- Ge5S2Se2Te [R3m], (11-20) surface, 3.9 Å film: GGA-PBEsol surface energy 0.25 J/m²
- CaMg6Y2 [P6/mmm], (11-20) surface, 13.5 Å film: rVV10 (remark: doubtful: it includes the strain energy of another functional's geometry) surface energy 0.91 J/m²
- (001)-oriented tetragonal Au5Cu4 surface [I4/mmm, #139], film thickness 7.3 Å: r2SCAN+SOC (remark: doubtful: it includes the strain energy of another functional's geometry) surface energy 1.32 J/m²
- (010)-oriented monoclinic BaCuBiTe3 surface [P2_1/m, #11], film thickness 8.8 Å: HSE surface energy 0.31 J/m²
- (11-20)-oriented rhombohedral Sr3Ni3Ga4 surface [R3m, #160], film thickness 15.4 Å: PET-OMat-S (machine-learned potential) surface energy 0.84 J/m²
- (11-20)-oriented hexagonal BaZnGa surface [P6_3/mmc, #194], film thickness 10.9 Å: PET-OMat-S (machine-learned potential) surface energy 0.55 J/m²
- (11-20)-oriented hexagonal Ni2SnSb surface [P-6m2, #187], film thickness 7.8 Å: r²SCAN surface energy 1.29 J/m²
- CoPt2Cu4 [Immm], (100) surface, 4.0 Å film: EAM (force field) surface energy 2.50 J/m²
- (001)-oriented orthorhombic MoSi2 surface [Pnma, #62], film thickness 16.7 Å: r2SCAN+SOC surface energy 2.76 J/m²
- (0001)-oriented rhombohedral ZrTi2Ni9 surface [R-3m, #166], film thickness 18.7 Å: GGA-PBEsol surface energy 2.53 J/m²
- (110)-oriented tetragonal Nb8Au surface [I4/mmm, #139], film thickness 13.7 Å: HISS (remark: doubtful: it includes the strain energy of another functional's geometry) surface energy 2.86 J/m²
- (10-10)-oriented trigonal MgSc2Pd3 surface [P-3m1, #164], film thickness 7.9 Å: WC (remark: doubtful: it includes the strain energy of another functional's geometry) surface energy 1.58 J/m²